{"compound": "NiRuZnGe", "space_group": "Pmmm, orthorhombic", "method": "r2SCAN", "product of resistivity and electron mean free path along the least favourable axis [×10⁻¹⁶ Ω m²]": 18.0}
{"compound": "Ag3PdBr6Cl2", "space_group": "C2/m, monoclinic", "method": "r2SCAN+rVV10", "product of resistivity and electron mean free path along the least favourable axis [×10⁻¹⁶ Ω m²]": 96.7}
{"compound": "La2ScIr4Ge3", "space_group": "P-4m2, tetragonal", "method": "r2SCAN", "product of resistivity and electron mean free path along the least favourable axis [×10⁻¹⁶ Ω m²]": 25.7}
{"compound": "Ti5Ru4Ag", "space_group": "P4/mmm", "method": "r2SCAN", "product of resistivity and electron mean free path along the least favourable axis [×10⁻¹⁶ Ω m²]": 32.7}
{"compound": "Sc2Pd4In3", "space_group": "P-3m1, trigonal", "method": "r2SCAN", "product of resistivity and electron mean free path along the least favourable axis [×10⁻¹⁶ Ω m²]": 23.6}
{"compound": "Ca8In2Si", "space_group": "Immm, orthorhombic", "method": "r2SCAN", "product of resistivity and electron mean free path along the least favourable axis [×10⁻¹⁶ Ω m²]": 104, "spin polarization of the current [%]": 21}
{"compound": "Zr6BP2", "space_group": "P-62m, hexagonal", "method": "r2SCAN", "product of resistivity and electron mean free path along the least favourable axis [×10⁻¹⁶ Ω m²]": 102}
{"compound": "Y3Cu2In9", "space_group": "Immm, orthorhombic", "method": "r2SCAN", "product of resistivity and electron mean free path along the least favourable axis [×10⁻¹⁶ Ω m²]": 34.2}
{"compound": "SrMg4", "space_group": "I4/m", "method": "r2SCAN", "product of resistivity and electron mean free path along the least favourable axis [×10⁻¹⁶ Ω m²]": 17.7}
{"compound": "LaMgPd4Zn2", "space_group": "R-3m", "method": "r2SCAN", "product of resistivity and electron mean free path along the least favourable axis [×10⁻¹⁶ Ω m²]": 15.8}
{"compound": "Co2FeSe4", "space_group": "Cm, monoclinic", "method": "r2SCAN", "product of resistivity and electron mean free path along the least favourable axis [×10⁻¹⁶ Ω m²]": 141}
{"compound": "CoPtCu", "space_group": "P4/nmm, tetragonal", "method": "r2SCAN", "product of resistivity and electron mean free path along the least favourable axis [×10⁻¹⁶ Ω m²]": 13.0, "spin polarization of the current [%]": 45}
{"compound": "Mn3Fe3Si2", "space_group": "R3m, rhombohedral", "method": "r2SCAN", "product of resistivity and electron mean free path along the least favourable axis [×10⁻¹⁶ Ω m²]": 47.7}
{"compound": "Ca2GaAl3", "space_group": "R-3m, rhombohedral", "method": "r2SCAN", "product of resistivity and electron mean free path along the least favourable axis [×10⁻¹⁶ Ω m²]": 11.8}
{"compound": "Ni9IrZn2", "space_group": "P4/mmm, tetragonal", "method": "r2SCAN", "product of resistivity and electron mean free path along the least favourable axis [×10⁻¹⁶ Ω m²]": 13.8, "spin polarization of the current [%]": 35}
{"compound": "Y6Ni2Sb", "space_group": "Immm, orthorhombic", "method": "r2SCAN", "product of resistivity and electron mean free path along the least favourable axis [×10⁻¹⁶ Ω m²]": 42.2}
{"compound": "SrFeCoGe2", "space_group": "I-4m2", "method": "r2SCAN", "product of resistivity and electron mean free path along the least favourable axis [×10⁻¹⁶ Ω m²]": 39.7}
{"compound": "ScNbSb", "space_group": "Pnma, orthorhombic", "method": "r2SCAN", "product of resistivity and electron mean free path along the least favourable axis [×10⁻¹⁶ Ω m²]": 41.2}
{"compound": "Er2Al", "space_group": "Pnma", "method": "r2SCAN", "product of resistivity and electron mean free path along the least favourable axis [×10⁻¹⁶ Ω m²]": 30.0}
{"compound": "TiNbPd2", "space_group": "P4/mmm", "method": "r2SCAN", "product of resistivity and electron mean free path along the least favourable axis [×10⁻¹⁶ Ω m²]": 13.0}
{"compound": "Ca3Cu2Ge2", "space_group": "Pbcm", "method": "r2SCAN", "product of resistivity and electron mean free path along the least favourable axis [×10⁻¹⁶ Ω m²]": 598}
{"compound": "Hf2GaC", "space_group": "R3m, rhombohedral", "method": "r2SCAN", "product of resistivity and electron mean free path along the least favourable axis [×10⁻¹⁶ Ω m²]": 117}
{"compound": "MoCoNi", "space_group": "Imm2, orthorhombic", "method": "r2SCAN", "product of resistivity and electron mean free path along the least favourable axis [×10⁻¹⁶ Ω m²]": 16.5}
{"compound": "Zr3Zn5", "space_group": "Amm2, orthorhombic", "method": "r2SCAN", "product of resistivity and electron mean free path along the least favourable axis [×10⁻¹⁶ Ω m²]": 22.7}
{"compound": "Hf4SiC2P", "space_group": "P-6m2, hexagonal", "method": "r2SCAN", "product of resistivity and electron mean free path along the least favourable axis [×10⁻¹⁶ Ω m²]": 45.8}
{"compound": "Ni6PdCu5", "space_group": "Immm", "method": "r2SCAN", "product of resistivity and electron mean free path along the least favourable axis [×10⁻¹⁶ Ω m²]": 10.1, "spin polarization of the current [%]": 57}
{"compound": "Ce2CoRu3", "space_group": "R-3m, rhombohedral", "method": "r2SCAN", "product of resistivity and electron mean free path along the least favourable axis [×10⁻¹⁶ Ω m²]": 15.5, "spin polarization of the current [%]": 15}
{"compound": "Ca3PdN", "space_group": "Pmma, orthorhombic", "method": "r2SCAN", "product of resistivity and electron mean free path along the least favourable axis [×10⁻¹⁶ Ω m²]": 77.5, "spin polarization of the current [%]": -11}
{"compound": "Ba2Pd4AuSn3", "space_group": "P-4m2, tetragonal", "method": "r2SCAN", "product of resistivity and electron mean free path along the least favourable axis [×10⁻¹⁶ Ω m²]": 38.7}
{"compound": "Y3PdIn2Al3", "space_group": "P-62m, hexagonal", "method": "r2SCAN", "product of resistivity and electron mean free path along the least favourable axis [×10⁻¹⁶ Ω m²]": 39.6}
{"compound": "Rh5PdZn6", "space_group": "Cmmm", "method": "r2SCAN", "product of resistivity and electron mean free path along the least favourable axis [×10⁻¹⁶ Ω m²]": 10.3}
{"compound": "Sc8SiAs3Te4", "space_group": "R-3m, rhombohedral", "method": "r2SCAN", "product of resistivity and electron mean free path along the least favourable axis [×10⁻¹⁶ Ω m²]": 38.0}